{"formula": "HCl/α-cristobalite SiO2(101) with 4.9 NH2 nm⁻²", "case": "undissociated, 0.61 molecules/nm²", "xc": "r²SCAN+rVV10", "remark": "the surface is metastable, as it has a lower form; at best metastable, as a reacted form is lower in r2SCAN+rVV10", "net atoms-in-molecules (Bader) charge on the adsorbate [e]": -0.03, "adsorption-induced vacuum level shift [eV]": 0.28}